PET-OMAD-S (machine-learned potential) run on (111) MgGa3 surface in Pm-3m, no. 221, slab thickness = 4.8 Å finished: surface energy = 0.5 J/m²
PET-MAD-S 1.6 (machine-learned potential) run on (100) Ag7Cu2 surface in C2/m, no. 12, slab thickness = 17.3 Å finished: surface energy = 1.3 J/m²
LDA+U run on (100) AgCo2NiF8 surface in Cmmm, no. 65, slab thickness = 9.9 Å (remark: not the ground state; doubtful: it includes the strain energy of another functional's geometry) finished: surface energy = 1.0 J/m²
optB86b-vdW run on LaNiSiN in P4/nmm, (100) surface, 7.6 Å film (remark: doubtful: it includes the strain energy of another functional's geometry) finished: surface energy = 1.7 J/m²
MS-PBEl run on PdZrAs2 in P4/nmm, (101) surface, 14.2 Å film (remark: doubtful: it includes the strain energy of another functional's geometry) finished: surface energy = 1.1 J/m²
DFT (PBEsol) run on LaGa6 in P4/nbm, (101) surface, 9.4 Å film finished: surface energy = 1.0 J/m²
r2SCAN meta-GGA run on Au3Ag2 in I4/mmm, (110) surface, 8.1 Å film finished: surface energy = 1.0 J/m²
r2SCAN+D3(BJ) run on (110) RbScO2 surface in I-42d, no. 122, slab thickness = 4.2 Å finished: surface energy = 1.2 J/m²
HSE06 hybrid DFT run on Ga5P3As2 in Cm, (010) surface, 3.9 Å film finished: surface energy = 0.6 J/m²
mBEEF run on (110) BaScAuTe3 surface in P2_1/m, no. 11, slab thickness = 11.5 Å (remark: doubtful: it includes the strain energy of another functional's geometry) finished: surface energy = 0.3 J/m²
mBEEF run on MgSc3Ir2 in P4/mmm, (110) surface, 8.8 Å film (remark: doubtful: it includes the strain energy of another functional's geometry) finished: surface energy = 1.4 J/m²
optPBE-vdW run on (11-20) ordered Ta0.5Nb0.5W2 surface in P-3m1, no. 164, slab thickness = 4.5 Å (remark: doubtful: it includes the strain energy of another functional's geometry) finished: surface energy = 3.0 J/m²
optB88-vdW run on (100) K2CdCl4 surface in C2/m, no. 12, slab thickness = 17.2 Å (remark: doubtful: it includes the strain energy of another functional's geometry) finished: surface energy = 0.3 J/m²
BEEF-vdW run on (001) Ti2Co surface in I4/mmm, no. 139, slab thickness = 9.5 Å (remark: doubtful: it includes the strain energy of another functional's geometry) finished: surface energy = 2.3 J/m²
r2SCAN meta-GGA run on (100) Zr4TaC4 surface in I4/m, no. 87, slab thickness = 10.9 Å finished: surface energy = 2.4 J/m²
HSEsol run on (110) ZrRuIrAl surface in F-43m, no. 216, slab thickness = 6.6 Å (remark: doubtful: it includes the strain energy of another functional's geometry) finished: surface energy = 2.8 J/m²
PET-OMAD-S (machine-learned potential) run on (010) Ba2GeO2Te2 surface in P2_1/m, no. 11, slab thickness = 15.9 Å finished: surface energy = 0.3 J/m²
PBEsol+SOC run on (111) fcc Co surface, slab thickness = 4.0 Å finished: surface energy = 2.4 J/m²; vs measured: Co (Fm-3m): mean surface energy = 2.282 J/m² (high temperature, near melting point)
r2SCAN meta-GGA run on (110) Au5Cu3 surface in P4/mmm, no. 123, slab thickness = 4.0 Å finished: surface energy = 1.2 J/m²
DFT (PBEsol) run on (110) Ru2NiGeSi2 surface in P4/mmm, no. 123, slab thickness = 8.4 Å finished: surface energy = 1.3 J/m²
HSE06 hybrid DFT run on Sc5Ni4Zn in P4/mmm, (101) surface, 12.4 Å film (remark: doubtful: it includes the strain energy of another functional's geometry) finished: surface energy = 1.8 J/m²
r2SCAN meta-GGA run on (10-11) SrTiO3 surface in R-3, no. 148, slab thickness = 4.4 Å finished: surface energy = 0.7 J/m²
PET-OMat-S (machine-learned potential) run on (11-20) Sc4Ag2CuAl surface in R-3m, no. 166, slab thickness = 9.5 Å finished: surface energy = 1.1 J/m²
r2SCAN meta-GGA run on (100) BeHgZnS3 surface in Imm2, no. 44, slab thickness = 3.7 Å finished: surface energy = 0.3 J/m²
r2SCAN meta-GGA run on (101) MgZr3Co2 surface in P4/mmm, no. 123, slab thickness = 8.8 Å (remark: doubtful: it includes the strain energy of another functional's geometry) finished: surface energy = 1.8 J/m²
optPBE-vdW run on (110) AuAlS2 surface in P2/c, no. 13, slab thickness = 15.7 Å (remark: doubtful: it includes the strain energy of another functional's geometry) finished: surface energy = 0.7 J/m²
optB88-vdW run on Ta8V in I4/mmm, (110) surface, 13.8 Å film (remark: doubtful: it includes the strain energy of another functional's geometry) finished: surface energy = 2.5 J/m²
r2SCAN meta-GGA run on (110) Ca3Y surface in P4/nmm, no. 129, slab thickness = 8.0 Å finished: surface energy = 0.6 J/m²
HSE06 hybrid DFT run on La3IrNi2Sn3 in P-62m, (10-10) surface, 6.4 Å film (remark: doubtful: it includes the strain energy of another functional's geometry) finished: surface energy = 1.1 J/m²
r2SCAN+rVV10 run on (11-20) Ti2CSb surface in R-3m, no. 166, slab thickness = 9.6 Å finished: surface energy = 1.9 J/m²
BEEF-vdW run on (10-10) NbCo surface in P6_3/mmc, no. 194, slab thickness = 12.9 Å (remark: doubtful: it includes the strain energy of another functional's geometry) finished: surface energy = 2.7 J/m²
r2SCAN meta-GGA run on IrCoGa2 in P4/mmm, (110) surface, 6.3 Å film finished: surface energy = 1.5 J/m²